DFT results

With PET-MAD-S 1.6 (machine-learned potential), we obtain for Na3RbK2Bi2 (P3m1) an E_f of -0.45 eV/atom.
Calculations on MgZrPd2 (I4mm) with MACE-MPA-0 (machine-learned potential) yield a compression modulus of 91 GPa.
Calculations on CoNiAlSi2 (Pm) with HSE (remark: doubtful: it includes the strain energy of another functional's geometry) yield an E_f of -0.45 eV/atom.
Calculations on BiCrI6 (C2) with r²SCAN+rVV10 (remark: doubtful) yield a hole conductivity effective mass (directional harmonic mean) of 1.555 m_e.
With r²SCAN, we obtain for Ti3Pt2Ni (P21/m) (remark: doubtful: it relaxed to a cell whose proportions differ from the given one's by over 8%) a density of states within about 0.4 eV of the Fermi energy of 0.770 states/eV per atom, a Hill-averaged shear modulus G_H of 47.46 GPa, a polycrystalline Young's modulus (Hill) of 130.0 GPa, a Poisson's ratio ν_H in the Hill approximation of 0.370, a v_L (polycrystal) of 4.617 km/s and a transverse acoustic velocity v_T in polycrystalline form of 2.100 km/s.
With HSE, we obtain for Ba4Zr3S10 (I4/mmm) (-1.5% uniaxial strain along [110]) an average volume per atom of 26.1 A^3/atom.
Calculations on Hg4ZnSe4Te (Imm2) with optPBE-vdW yield an E_f of -0.19 eV/atom.
With Stillinger-Weber (force field), we obtain for Cd4SSe2Te (P-4m2) (remark: without LO-TO splitting) a highest phonon wavenumber at q = 0 (without LO–TO splitting) of 364 1/cm.